Computed values

Q: What does r2SCAN+rVV10 give for scandium-doped wurtzite Zn0.67Mg0.33O (4.17% of the cation sites) with 2.08% compensating cation vacancies (stress-free, one quasi-random Zn29Mg16Sc2O48 cell, single domain) (remark: this method missed its lab check)?
A: The piezoelectric constant d31 is -10.1 pm/V and the piezoelectric constant d15 is -9.5 pm/V.

Q: What does ωB97M-V//PBE0-D3(BJ) give for the gas-phase reaction AlMe3 + NH3 → AlMe2(NH2) + CH4 (remark: not checked against measurements; the barrier from the reactants' complex may be much higher)?
A: The activation enthalpy at 298 K (one step, from separated reactants) is 17.7 kJ/mol, the Gibbs energy of activation at 298 K and 1 bar (one step, from separated reactants) is 64 kJ/mol, the Gibbs energy of activation at 500 K and 1 bar (one step, from separated reactants) is 94 kJ/mol and the Gibbs energy of activation at 700 K and 1 bar (one step, from separated reactants) is 123 kJ/mol.

Task: estimate the scalar-relativistic PBE0 result for an isolated system of one neutral selenium atom and one neutral gold atom (lowest electronic state found, relative to the separate atoms) (remark: not checked against measurements).
Answer: interaction energy (0.8 Å apart) 574.3 eV, interaction energy (0.9 Å apart) 353.4 eV, interaction energy (1 Å apart) 219.1 eV, interaction energy (1.1 Å apart) 135.6 eV, interaction energy (1.2 Å apart) 84.24 eV and interaction energy (1.3 Å apart) 52.26 eV

Q: What does r2SCAN-D4/SMD//B3LYP-D4 give for the aqueous cleavage of the Si-H bond of Si-H at a corner of a ten-atom cage cut from silicon and capped with H, as on a (111) face (a cluster model of silicon) by water (3 further explicit waters, in pure water, associative path) (remark: this method missed its lab check; in ωB97M-V/SMD it lies below a neighboring minimum, so is no barrier from that side)?
A: The Gibbs energy of the first transition state relative to the separated reactants (Si-O forms and 2 H transfers, 25 °C) is 101.4 kJ/mol.

Task: estimate the rev-vdW-DF2//r2SCAN+rVV10 result for the removal of one surface atom as H2O(g) on reconstructed clean β-Ga2O3(010) surface after adsorption of 7.3 HCl molecules per nm² (1.37 nm² cell) (remark: not checked against measurements; a rebuilt layer, which a real surface needn't reach; an upper bound).
Answer: removal energy (at the easiest site found, with any ligands taken from the surface) 1.01 eV

Q: What does PBE0-D3(BJ)//ωB97X-D3(BJ) give for gas-phase negative ion formation via e⁻ + InCl2(NC4H8) → InCl(NC4H8) + Cl⁻ (ligand: pyrrolidino) (remark: not checked against measurements)?
A: The thermochemical threshold energy at 0 K is -0.01 eV.

Q: What does RPBE give for Al(100)?
A: The work function is 4.2 eV.

Q: What does PBE0-D3(BJ)//ωB97X-D3(BJ) give for the reaction CHCl2Br(g) + e⁻ → CCl2Br⁺(g) + H⁻(g) + e⁻ (remark: not checked against measurements)?
A: The thermochemical threshold energy at 0 K is 11.15 eV.

Task: estimate the PBE0-D3(BJ)/SMD//B3LYP-D4 with no outer waters result for the aqueous complexation reaction [Y(H2O)8]³⁺ + F⁻ = [YF(H2O)7]²⁺ + H2O (remark: the same calculation in ωB97M-V/SMD missed its lab check; the method's mean absolute error on like measurements is 8.8 log units).
Answer: log10 of the binding constant at 25 °C 18.4

Task: estimate the r²SCAN result for tetragonal (P42/nmc) HfO2 with N on 3.12% of the anion sites and compensating vacancies on 1.56% of the O sites (stress-free, Hf32O61N2 cell) (remark: the same calculation in r2SCAN+rVV10 missed its lab check; the tetragonal cell is distorted, and is tetragonal only on average).
Answer: energy relative to the polar Pca21 phase 59.5 meV per formula unit

Task: estimate the r2SCAN+rVV10 result for PH2(tBu) adsorbed on hydroxylated α-Al2O3(0001), with 15.3 bridging OH per nm² (coverage 0.73 per nm², intact).
Answer: shortest nonbonded distance from adsorbate P to surface H 2.63 Å

Task: estimate the r²SCAN result for an H atom (neighbours Zn at 1.65 Å (which has 3 O), Ga at 1.70 Å (4 O); nearest O at 2.43 and 2.44 Å) at an O vacancy holding one H (charge 0; as H on metal; the missing O was bonded to 1 In, 1 Ga and 1 Zn; nearest metals Zn at 1.4 Å, Ga at 2.0 Å, In at 3.0 Å, In at 3.2 Å and Ga at 3.3 Å) in amorphous InGaZnO4 (cooled at 270 K/ps) (remark: not checked against measurements; a learned potential made the glass; it may ionize in a larger cell; this form is never the stable one in HSE06).
Answer: isotropic ¹H hyperfine coupling 14.5 MHz, principal ¹H hyperfine value (smallest in size) 13.3 MHz, principal ¹H hyperfine value (middle in size) 14.0 MHz and principal ¹H hyperfine value (largest in size) 16.3 MHz

Task: estimate the r2SCAN+rVV10 result for the etch step *ReF + *F → ReF2(g) (the Re is an adatom, and takes F from the terrace) on (0001) surface of rhenium carrying 3.8 F per nm² on the terrace (1.05 nm² cell) (remark: not checked against measurements).
Answer: activation barrier 0.67 eV and reverse barrier (from the adsorbed products) 0.83 eV

Q: What does LAK on r2SCAN+rVV10 geometries give for 2H-WSe2 (P63/mmc) with Ta on 12.5% of the W sites (2.0×10²¹ cm⁻³) (bulk layered crystal, periodic array of neutral dopants, at the undoped r2SCAN+rVV10 lattice, no spin-orbit coupling) (remark: not checked against measurements)?
A: The number of free holes per dopant is 1.

Q: What does ωB97M-V//r2SCAN+rVV10 give for HBr on the hydroxylated (001) facet of monoclinic-phase HfO2 bearing 7.6 bridging OH nm⁻² (coverage 0.95 per nm², reacted: split into Br (on Hf) and H (on O), 1 Br-H bond opened) (remark: not checked against measurements; other products may be lower)?
A: The reactive adsorption energy from the gas (negative if exothermic) is -1.77 eV.

Q: What does r2SCAN with HSE06 band edges give for a F interstitial defect (F(i)) in YAl3N4 (Cm) (an ordered alloy, with the pure elements as reservoirs) (remark: a lower state may be missing; not checked against measurements)?
A: The formation energy with Fermi level in mid gap is -2.48 eV and the most stable charge with Fermi level in mid gap is -1 e.

Q: What does DD-RSH-CAM give for a Cl substitutional on S (Cl(S)) in 2H-MoS2 (P6_3/mmc)?
A: The distance from the Cl atom to its nearest neighbour, Mo (charge 0) is 2.45 Å, the displacement of the Cl atom from the lattice site (charge 0) is 0.22 Å, the distance from the Cl atom to its nearest neighbour, Mo (charge -1) is 2.50 Å and the displacement of the Cl atom from the lattice site (charge -1) is 0.24 Å.

Q: What does CCSD(T)//ωB97X-D3(BJ) give for the gas-phase EI fragmentation pathway NCO + e⁻ → CO + N⁺ + 2e⁻ (parent molecule: the neutral radical of the isocyanato ligand) (remark: not checked against measurements)?
A: The thermochemical threshold energy at 0 K is 16.74 eV.

Q: What does r2SCAN + Boltzmann transport with a constant mean free path give for La7Pd3 (P63mc) (r2SCAN structure) (remark: this method missed its lab check; the bands' parts of the mean Hall coefficient nearly cancel, so unequal scattering could change even its sign)?
A: The apparent carrier density from the size of the mean Hall coefficient at 295 K is 1.86 ×10²² cm⁻³ and the Hall mobility at 295 K per nm of mean free path is 1.09 cm²/(V s).

Q: What does ωB97M-V/SMD//B3LYP-D4 give for the reaction of aqueous H3PO4 with Ga(OH)2(H2O)-OIn(OH)2(H2O) (a model cluster for oxides of In, Ga, Zn or Sn, including IGZO and ITO) that breaks the Ga-O bond (3 further explicit waters, etchant at 1 mol/L, a path on which the metal first binds the new group) (remark: this method missed its lab check; includes the metal's uptake of water; the metal may hold too few waters; forms with a further bridge, which can be much lower, were left out)?
A: The electronic energy of the reactant complex relative to the separated reactants is -141.7 kJ/mol, the electronic energy of the first transition state relative to the separated reactants (Ga-O forms and H transfer) is -119.9 kJ/mol, the electronic energy of the intermediate relative to the separated reactants (with the bond whole and a new group other than water on the metal) is -171.1 kJ/mol, the electronic energy of the second transition state relative to the separated reactants (Ga-O breaks) is -116.4 kJ/mol and the electronic energy of the product complex relative to the separated reactants is -145.5 kJ/mol.

Task: estimate the r2SCAN+rVV10 with HSE06 band edges result for Co on W's site in 2H-WS2 (P63/mmc) (remark: less sure for a partly filled d or f shell; a charge may not be stable; this method missed its lab check).
Answer: transition level above valence band (+1/0) 0.05 eV, transition level below conduction band (+1/0) 1.53 eV, transition level above valence band (0/-1) 0.73 eV, transition level below conduction band (0/-1) 0.85 eV, transition level above valence band (-1/-2) 0.96 eV and transition level below conduction band (-1/-2) 0.62 eV

Task: estimate the r2SCAN+rVV10//rev-vdW-DF2 result for MoI3* on Si-terminated t-MoSi2(112) (remark: the same calculation in rev-vdW-DF2 missed its lab check).
Answer: adsorption energy (negative if bound) -5.51 eV and formation energy (against Mo(s), HI(g) and H2(g)) -5.10 eV

Task: estimate the r²SCAN result for a substitutional nitrogen impurity (N_O) in amorphous In2O3 (charge -1, as a nitride ion, with N bonded to In at 2.13 Å, In at 2.24 Å, In at 2.26 Å, In at 2.31 Å) (remark: a learned potential made the glass).
Answer: highest harmonic wavenumber of the defect's atoms, with the host held 535 cm-1 and Bader charge of that N -1.51 e

Q: What does ωB97M-V//ωB97X-D3(BJ) give for the product complex of the gas-phase ligand exchange InF3 + AlCl3 → InClF2 + AlCl2F (singlet) (remark: not checked against measurements)?
A: The enthalpy at 298 K relative to the separated reactants is -295.9 kJ/mol.